formula; case; theory; remark; defect formation energy difference ΔEf (segregated minus in bulk Si, negative if bound) [eV]
diffusion of the interstitial H along the Σ5 (001) twist grain boundary in diamond-cubic Si; charge state q = 0; r2SCAN; not checked against measurements; -0.70